Computed values

## orthorhombic ordered Sn0.75Ge0.25O2 (space group Pmm2)
PBE+D3(BJ) results
remark: doubtful: it includes the strain energy of another functional's geometry
energy relative to the ordered Immm structure: 6.323 meV per atom